DFT results

formula	space group	system	theory	remark	result
3C-SiC	F-43m	Ni on Si's site, net spin 2 μB at charge 0 and 3 μB at charge -1	DFT-r2SCAN	-	offset ΔQ of the potential energy curve minima for charge states 0 and -1 0.68 amu^½ Å; peak atomic displacement for the 0/-1 charge-state pair 0.05 Å
dissociation of adsorbed PH into adsorbed H and P on Si-terminated hexagonal MoSi2(10-11)	-	-	harmonic transition-state theory on rev-vdW-DF2	this method missed its lab check on barriers	log₁₀(k_−1/s⁻¹), reverse step, per site with θ = 1 for each reacting adsorbate, T = 300 °C 6.7
rupture of the Si–N linkage upon OH⁻ attack on Si(NH2)2(OH)–N(SiH3)2 (a molecular model of silicon nitride) in aqueous media	-	3 added explicit waters, c(etchant) = 1 mol/L, associative path instead of the lowest path located	PBE0-D3(BJ)/SMD//B3LYP-D4	this method missed its lab check; ωB97M-V's Si-N barriers are far below those from measured etch rates	maximum Gibbs energy rise from the reactants or any minimum to a later transition state at 25 °C 64.7 kJ/mol
low-density amorphous InGaZnO4 (4.75 g/cm³)	-	O atom (bonded to 2 In, 1 Ga and 1 Zn at 1.88 to 2.31 Å), pristine, quenched model 2	DFT-r2SCAN	such values missed their lab check; a learned potential made the glass	nuclear quadrupole coupling constant C_Q of ¹⁷O -2.39 MHz; EFG asymmetry parameter η 0.80
W-doped In2O3 (Ia-3, 9.5×10²⁰ cm⁻³, 3.12% of In sites substituted)	-	neutral impurity under periodic boundary conditions, site surrounded by 6 O, site-symmetry group 2, cell held at the undoped r2SCAN lattice, without spin-orbit coupling	TASK on r2SCAN geometries	the same calculation in HSE06 missed its lab check; another form is close in energy, and other methods may prefer it	EF − E_VBM 3.793 eV; energy upshift ΔE of the fundamental absorption edge 1.136 eV; electron Drude effective mass 0.408 mₑ; unscreened Drude plasma energy 1.80 eV
Zr interstitial in a-Ru50Ta50	-	seeded in the largest open-volume sites and relaxed, site-averaged	DFT-r2SCAN	this method missed its lab check; a learned potential made the glass; some hops end in hardly any well; single hops understate the barrier to diffusion	energy barrier of the most facile single hop 1.74 eV
elemental silicon	-	native Si interstitial, charge -1, spin 1/2, about C2v symmetry, nucleus: Si with 4 Si at 2.35 to 2.36 Å, 5.99 Å from the atom with the most spin, mean of 4 alike	r2SCAN on HSE06 geometries	probably depends on the cell's size; sensitive to the k-mesh	Voronoi spin population of the atom 0.002 electrons
Nb–Sn pair (neutral atoms, isolated)	-	lowest-lying state found, measured from the free-atom dissociation limit	scalar-relativistic PBE0	not checked against measurements	E_int at R = 1.4 Å 46.76 eV; E_int at R = 1.5 Å 30.86 eV; E_int at R = 1.6 Å 20.17 eV; E_int at R = 1.8 Å 7.975 eV; E_int at R = 2 Å 1.958 eV; E_int at R = 2.2 Å -0.573 eV
amorphous Al2O3 surface with an OH density of 7.2 nm⁻²	-	reaction TiCl4 → TiCl3* + Cl*, 1.11 nm² supercell	r2SCAN+rVV10	not checked against measurements; one patch of a glass that a learned potential made; other bonds change too; the slab has a lower form	ΔE, separated reactants → adsorbed products -1.34 eV
Pt	Fm-3m	Mn on Pt's site	RPBE	the same calculation in PBEsol missed its lab check	elastic dipole P, with Pij = P δij (positive for expansion of the host) -2.1 eV
gaseous CrOBr3	-	name: tribromooxochromium	ωB97M-V without VV10//ωB97X-D3(BJ)	-	electric dipole moment 0.63 D
zinc-blende GaAs	F-43m	vacancy of Ga, charge -2, spin 1/2, about C3v symmetry, nucleus: As with 3 Ga at 2.45 to 2.46 Å, with the most spin	DD-PBE0 on HSE06 geometries	sensitive to the k-mesh; rough, as it's sensitive to the k-mesh	eQV_zz/h at the ⁷⁵As nucleus 63.6 MHz
dehydrated amorphous SiO2 surface exposing strained silicon atoms and bearing 1.4 free OH groups per square nanometer	-	Cl atom (in BCl2; bonded to B; one of 2 alike) of reacted BCl3 (split into BCl2 (on O) and Cl (on Si)), adsorbed at an areal density of 0.69/nm²	HSE06 ΔSCF on r2SCAN+rVV10 geometries	not checked against measurements; one small patch, and a learned potential made the glass; the surface is metastable, as it has a lower form; other products may be lower	Cl 2p3/2 binding energy shift relative to Cl bonded to B in gas-phase BCl3 -0.83 eV
SiHCl2(a) → SiCl2(a) + H(a) on the Ni(111) facet	-	-	r2SCAN+rVV10//rev-vdW-DF2	not checked against measurements	ΔE of reaction with adsorbates at infinite separation -0.55 eV
an isolated pair of neutral Co and As atoms	-	lowest electronic state found, relative to the separate atoms	scalar-relativistic LDA	not checked against measurements	E_int at R = 2 Å -3.662 eV
α-trisilicon tetranitride	-	Re substituting for Si, Wyckoff position 6c, coordinated by 4 N at an average distance of 1.74 Å	DD-RSH-CAM	spin-orbit coupling matters here, and is left out; less sure for a partly filled d or f shell	ε(2+/+) − Ev 0.90 eV; Ec − ε(2+/+) 6.36 eV; ε(+/0) − Ev 3.00 eV; Ec − ε(+/0) 4.25 eV; ε(0/-) − Ev 4.26 eV; Ec − ε(0/-) 2.99 eV
PtTe	R-3m	-	RPBE + Boltzmann transport with electron-phonon scattering	the same calculation in r2SCAN missed its lab check; without dispersion, so weakly bound layers or chains may lie too far apart	ρph along the a axis at 295 K 13.8 μΩ-cm; electrical resistivity due to phonon scattering at 295 K, current along c 34.9 μΩ-cm; electron-phonon resistivity ρe-ph at 295 K (inverse of the orientationally averaged conductivity) 17.3 μΩ-cm; EMFP at 295 K (ρλ product / phonon-limited resistivity) 7.50 nm
amorphous In-Ga-Zn oxide (In:Ga:Zn = 1:2:1)	-	random atom, defect-free	r2SCAN ΔSCF	not checked against measurements; a learned potential made the glass	XPS binding-energy shift of O 1s from the oxygen average in the defect-free film (highest value among 32 sites) 0.93 eV; 1σ width of the O 1s core-level shift (CLS) distribution for 32 sites 0.43 eV; site-averaged oxygen 1s core-electron binding energy shift (ΔCEBE) for the 3 sites bonded to 2 gallium and 1 zinc atoms, relative to the oxygen mean in the defect-free film 0.05 eV; site-averaged oxygen 1s core-electron binding energy shift (ΔCEBE) for the 4 sites bonded to 2 indium and 1 gallium atoms, relative to the oxygen mean in the defect-free film -0.31 eV; mean shift in O 1s core-electron binding energy (ΔCEBE) across the 4 sites whose first coordination shell is 2 In, 1 Ga and 1 Zn, measured from the O average in the defect-free film -0.02 eV; site-averaged oxygen 1s core-electron binding energy shift (ΔCEBE) for the 5 sites bonded to 1 indium and 2 gallium atoms, relative to the oxygen mean in the defect-free film 0.28 eV
an adlayer of atomic N on Co/Si-terminated CoSi2(110)	-	1.21 nm² cell	harmonic free energies on RPBE//rev-vdW-DF2	not checked against measurements; rough, and ignores reactions	equilibrium coverage at 200 °C and 10 Pa N2 0.0 per nm²; equilibrium coverage at 300 °C and 10 Pa N2 0.0 per nm²; equilibrium coverage at 400 °C and 10 Pa N2 0.0 per nm²
reaction Ru(tmm)(CO)3* → Ru(CH2C(CH)CH2)(CO)3* + H* on Al-terminated RuAl(100) precovered with 1.9 tmm per nm²	-	1.61 nm² cell, tmm: trimethylenemethane	optB88-vdW//rev-vdW-DF2	the same calculation in rev-vdW-DF2 missed its lab check on clean surfaces' barriers; any barrier to entering the layer is left out	Ea,app (from the gas-phase reactant) -0.53 eV
Ti-doped tetragonal Hf0.5Zr0.5O2 (P42/nmc) with 3.12% of the cation sites substituted	-	σ = 0, single SQS configuration, Zr16Hf15TiO64	r2SCAN+rVV10	not checked against measurements	ε∞ (mean) 4.98
hexagonal lanthanum(III) oxide	P-3m1	interstitial Ru	r2SCAN with HSE06 band edges	a lower state may be missing	E_ZPL (hole capture, initial charge +1) 3.39 eV; reorganization energy for hole capture by the q = +1 defect 1.37 eV; mean phonon energy ħω for hole capture at q = +1 42 meV; lower bound on the Huang–Rhys factor S for hole capture in charge state +1 32.3; classical barrier for nonradiative hole capture in charge state +1 0.75 eV; luminescence band width at 300 K for capture of a hole by the defect with charge +1 0.69 eV
hydroxylated m-ZrO2(-111) surface with terminal OH, bridging OH and H2O coverages of 2.3, 2.3 and 2.3 nm⁻²	-	surface Zr atom (bonded to 6 O; 2.1 Å below the surface's top heavy atom; one of 3 alike)	r2SCAN+rVV10	-	shortest Zr–O bond 2.00 Å; maximum Zr–O bond length 2.19 Å
a vacancy of Pb at the head-to-tail 90° domain wall on (101) in tetragonal PbTiO3	-	charge -2, defect at (0, 0, 0) of the non-polar parent's cell, one defect per 89 Å² of wall	PBEsol on r2SCAN+rVV10 geometries	not checked against measurements; a lower bound	domain-wall motion barrier without the defect, for the same wall area 0.047 eV